Crystal & Symmetry & Case & Functional & Remark & Result \\
\hline
Ti$_{2}$AlSn & #123 & - & MS-PBEl & - & electronic density of states near the Fermi level (within about 0.4 eV) 0.685 states/eV per atom \\
TiNi$_{3}$Si$_{8}$ & #166 & substitutional cobalt impurity at the nickel site (site 2 of 2), 1-in-12 replacement & DFT (LDA) & - & electronic density of states near the Fermi level (within about 0.4 eV) 0.380 states/eV per atom \\
HfCo$_{6}$Ge$_{4}$Si$_{2}$ & #149 & substitutional gallium impurity at the germanium site (site 1 of 3), 1-in-12 replacement & DFT-PBEsol & doubtful: the cells may differ in a second way, such as a distortion that only some of them made, so their differences needn't come from the stated change & electronic density of states near the Fermi level (within about 0.4 eV) 0.669 states/eV per atom \\
LaMn$_{2}$BSi$_{2}$ & #123 & - & DFT (LDA) & - & electronic density of states near the Fermi level (within about 0.4 eV) 0.616 states/eV per atom; spin polarization ratio near the Fermi energy -18.26 %; largest atomic spin magnetic moment 0.913 μ_B \\